Computed values

compound	space group	method	incompressibility [GPa]
As1 F1 Ni2 O4	Cc, #9	r2SCAN+U	124
C3 Ce3 Mn1	Cmcm, #63	r2SCAN	99
TlYTe2	R-3m	r2SCAN+rVV10	36
Fe1 K1 O4 Pt1	Pnma, #62	r2SCAN+U	58
O4 Sc3	Fd-3m, #227	r2SCAN	170
Cu1 Ga1 S1 Te1	Cc, #9	r2SCAN	67
N1 Pt1 Ti3	Pm-3m, #221	r2SCAN	217
Fe2 Pd3	Cmcm, #63	r2SCAN	172